{"formula": "Ru(chd)(CO)3 adsorbed on Ru(0001) precovered with 5.0 O per nm²", "case": "1.59 nm² cell, chd: 1,3-cyclohexadiene", "xc": "RPBE//rev-vdW-DF2", "remark": "the same calculation in rev-vdW-DF2 missed its lab check on clean surfaces", "chemisorption or physisorption energy (negative if bound) [eV]": -0.27, "E_ads − E_ads(clean surface), positive if weaker [eV]": 0.93}
{"formula": "MeOH adsorbed on bare Si(100), with buckled dimers (p(2×2))", "case": "molecular adsorption, coverage 0.85 nm⁻²", "xc": "RPBE-D3//r²SCAN+rVV10", "remark": "the same calculation in r2SCAN+rVV10 missed its lab check", "E_slab+ads − E_slab − E_ads,free [eV]": -0.84}
{"formula": "CO on amorphous SiO₂ carrying OSiMe3 and OH at 2.1 and 2.1 per nm², respectively", "case": "molecular adsorption, coverage 0.69 nm⁻²", "xc": "HSE06-D3//r²SCAN+rVV10", "remark": "not checked against measurements; one small patch, and a learned potential made the glass; the surface is metastable, as it has a lower form; at best metastable, as a reacted form is lower in r2SCAN+rVV10", "E_slab+ads − E_slab − E_ads,free [eV]": -0.22}
{"formula": "HCl adsorbed on Si-terminated TiSi(210) (axes b < c < a)", "xc": "rev-vdW-DF2", "remark": "this method missed its lab check", "chemisorption or physisorption energy (negative if bound) [eV]": -0.47}